Calculated properties

BaI₂ in P-3m1
functional: revPBE
remark: doubtful: it includes the strain energy of another functional's geometry
relative energy E_rel (reference: P-62m structure): -28.19 meV per atom